First-principles data

Mn9Pd10Ge8 (R3m), (10-11) surface by RPBE => RPBE molecular adsorption energy of H2O -0.34 eV
Cd7Mg8AgTe16(100) surface (Pm, monoclinic) by RPBE => RPBE molecular adsorption energy of H2O -0.25 eV
PbLa3Sb4Se4S8 (P1), (100) surface by RPBE => RPBE molecular adsorption energy of H2O -0.48 eV